When ZrTiCo$_2$Si$_2$ (Imma, orthorhombic) is calculated with SCAN, the electronic density of states near the Fermi level (within about 0.4 eV) is 0.619 states/eV per atom.

When HfV$_2$Rh$_9$ (P$\bar{3}$m1, trigonal) is calculated with vdW-DF, the electronic density of states near the Fermi level (within about 0.4 eV) is 0.750 states/eV per atom.

When SnMoTe$_4$ (Pmmn, orthorhombic) is calculated with DFT-HSE06, the electronic density of states near the Fermi level (within about 0.4 eV) is 0.428 states/eV per atom.

We ran r²SCAN+D3(BJ) on Sc$_5$Nb$_2$O$_{12}$ (C2/m, monoclinic) ((100) in-plane biaxial strain of -1.5%) and found that its electronic density of states near the Fermi level (within about 0.4 eV) is 0.056 states/eV per atom, its E$_{strained}$ − E$_{unstrained}$ is 4.811 meV per atom and its mean in-plane stress (negative in compression) is -4.652 GPa.

We ran LDA (VWN) on NbMo$_3$Pd$_8$ (C2/m, monoclinic) and found that its electronic density of states near the Fermi level (within about 0.4 eV) is 0.630 states/eV per atom.

When CrMoAu$_{10}$ (C2/m, monoclinic) is calculated with DFT-PBEsol (remark: doubtful), the electronic density of states near the Fermi level (within about 0.4 eV) is 0.588 states/eV per atom, the spin polarization ratio near the Fermi energy is 15.33 %, the highest spin moment of any atom is 3.613 μB and the energy of mixing ΔE$_{mix}$ (reference states: CrAu$_5$ and MoAu$_5$, both in space group C2/m) is 2.798 meV per atom.

When HfMoS$_4$ (C2/c, monoclinic) is calculated with DFT (LDA), the electronic density of states near the Fermi level (within about 0.4 eV) is 0.480 states/eV per atom.

We ran DFT-HSE06 on LiRh$_2$Si (Immm, orthorhombic) and found that its electronic density of states near the Fermi level (within about 0.4 eV) is 0.184 states/eV per atom and its frequency of the highest optical mode at Γ in the computed cell is 507.7 cm-1.

We ran DFT-r2SCAN on Sc3AuIn2 (P4/mmm) and found that its electronic density of states near the Fermi level (within about 0.4 eV) is 0.777 states/eV per atom.

We ran DFT (LDA) on purple plague (AuAl$_2$) and found that its electronic density of states near the Fermi level (within about 0.4 eV) is 0.333 states/eV per atom.

When Mo$_3$WN$_4$ (P$\bar{6}$m2, hexagonal) is calculated with rMS-RPBEl, the electronic density of states near the Fermi level (within about 0.4 eV) is 0.523 states/eV per atom.

When Ti$_{10}$AlGa (C2/m, monoclinic) is calculated with TM, the electronic density of states near the Fermi level (within about 0.4 eV) is 1.244 states/eV per atom and the energy of mixing ΔE$_{mix}$ (reference states: Ti$_5$Al and Ti$_5$Ga, both in space group Cmmm) is 0.695 meV per atom.